DFT results

At the r2SCAN+rVV10 level, Tl2(OH)Cl (P21/m) shows a vacuum potential step across an isolated monolayer of 0.00 eV.
At the r2SCAN+rVV10 level, CaHI (P4/nmm) shows a vacuum potential step across an isolated monolayer of 0.00 eV.
According to r2SCAN+rVV10, Mg2Al2Se3S2 (P-3m1) has a vacuum potential step across an isolated monolayer of 0.00 eV.
According to rev-vdW-DF2, TlCdClF2 (P4mm) has a vacuum potential step across an isolated monolayer of 4.81 eV and a monolayer electron affinity of 4.53 eV.
At the r2SCAN+rVV10 level, Pb2Sb2Te5 (P-3m1) shows a vacuum potential step across an isolated monolayer of 0.00 eV.